First-principles data

SevenNet-0 (machine-learned potential) predicts that NaLaHfTiO6 in No. 216 has a heat of formation of -3.1 eV per atom.
As measured, Se (P3121) has a band gap of 1.8 eV (298 K). DFT (LDA) gives Se in No. 152 a calculated bandgap energy of 0.2 eV.
DFT-PBE gives BaCaTi2O6 in No. 107 (fixed BaSrTi2O6 cell) an average electron effective mass of 0.70 m_e.
Experiment gives unstrained SiC (α, P63mc) a band gap of 3.02 eV (indirect). DFT-HSE06 predicts that 27R-SiC in No. 160 (+4.5% [0001] uniaxial strain, lateral dimensions fixed) has a calculated bandgap energy of 2.7 eV.
DFT-PBEsol predicts that Sc3Ge2N3O4 in I-4m2 has a heat of formation of -1.7 eV per atom.
DFT-PBE predicts that SbAlPAs in Pmm2 has a cell volume per atom of 23 A^3/atom.
WC gives a 2D sheet of Sn2CO2 (in-plane strain: +3%, biaxial) an ionisation energy of 7.1 eV.
rev-vdW-DF2 gives PbSiCSn in No. 25 (+2% [010] uniaxial strain, lateral dimensions fixed) a mean nearest-neighbour (NN) spacing of 2.220 Å, a shortest Si nearest-neighbour distance of 1.837 Å and a longest Si–neighbour distance in the first coordination sphere of 1.837 Å.
DFT-r2SCAN gives Hf2SnGeO8 in No. 71 (+1% equibiaxial strain in (100), other strain components zero) a mean nearest-neighbour (NN) spacing of 1.983 Å, a shortest Hf nearest-neighbour distance of 2.055 Å and a longest Hf–neighbour distance in the first coordination sphere of 2.121 Å.
DFT-r2SCAN predicts that Mn2P3O10 in No. 11 has a net magnetic moment μ of 0.6 μB/atom.
PBE+D3(BJ) gives TaSTe in No. 187 a ρ of 8.772 g/cm^3, a mean nearest-neighbour (NN) spacing of 2.641 Å, a length of lattice vector a of 3.373 Å, a c-axis length of 13.09 Å and a ⟨d⟩ from the Ta site to its 6 NNs of 2.641 Å.
DFT-PBEsol gives Co2PdFe in No. 11 a ρ of 9.773 g/cm^3, a mean nearest-neighbour (NN) spacing of 2.474 Å, a length of lattice vector a of 5.161 Å, a b-axis lattice constant of 2.593 Å, a c-axis length of 7.547 Å and an interaxial angle β in the conventional cell of 109.5 °.